HSE06@PBE run on MgPbO2 [P4mm], two-dimensional structure, 2 layers finished: computed bandgap = 3.3 eV
HSEsol run on ordered Si0.5Ge0.5(010) [Cm], 7.9 Å film, hydrogen-capped finished: computed bandgap = 1.8 eV; vs experiment: Si0.5Ge0.5 (alloy, amorphous): optical gap 1.43 eV (film, hydrogenated a-Si,Ge:H, about 50 at.% Ge, magnetron sputtered, Tauc plot)
GGA-PBEsol run on bronze-phase titanium(IV) oxide finished: computed bandgap = 2.8 eV; vs experiment: band gap 3.0 eV (TiO2 (B), n-type)
HSE run on zirconium disulphide(100) [Pca2_1], 9.6 Å film finished: computed bandgap = 2.0 eV; vs experiment: bulk ZrS2 (P-3m1): band gap 1.7 eV